Simulation summary

Compound & Symmetry & Case & Method & Remark & Trapping energy [eV] \\
\hline
cubic ordered Mg$_{0.75}$Zn$_{0.25}$O & Pm-3m & self-trapped electron & r²SCAN & no self-trapped carrier was found & 0.00 \\
cuprite cuprous oxide & - & self-trapped hole & r²SCAN & no self-trapped carrier was found & 0.00 \\